Computed values

Within DFT (PBE), MgRuSn4 (I4/mcm, tetragonal) (remark: doubtful) is found to have an average DOS within approximately ±0.4 eV of the Fermi level of 0.235 states/eV per atom.

Within optB88-vdW, a neutral missing Cu atom in NaCu2 (Fd-3m, cubic) (cell size N_atoms = 48) is found to have an average DOS within approximately ±0.4 eV of the Fermi level of 0.271 states/eV per atom.

Within DFT (PBE), Zr2CSn MAX phase is found to have an average DOS within approximately ±0.4 eV of the Fermi level of 0.397 states/eV per atom.

Li2FeNiO4 (I-4m2, tetragonal) was studied in DFT-LDA (remark: doubtful), where its average DOS within approximately ±0.4 eV of the Fermi level equals 0.540 states/eV per atom and its spin polarization near the Fermi level equals -40.09 %.

Li2AgSn (Fm-3m) was studied in DFT-LDA, where its average DOS within approximately ±0.4 eV of the Fermi level equals 0.308 states/eV per atom.

Hf on the Ti site in ordered Zr0.5Ti0.5Si2 (Amm2, orthorhombic) (1/5 substitution) was studied in r2SCAN+SOC, where its average DOS within approximately ±0.4 eV of the Fermi level equals 0.248 states/eV per atom.

A neutral Bi-on-Na antisite in NaBi3 (P63/mmc, hexagonal) (cell size N_atoms = 24) was studied in rev-vdW-DF2, where its average DOS within approximately ±0.4 eV of the Fermi level equals 0.487 states/eV per atom.

V (Im-3m) was studied in SCAN, where its average DOS within approximately ±0.4 eV of the Fermi level equals 1.594 states/eV per atom.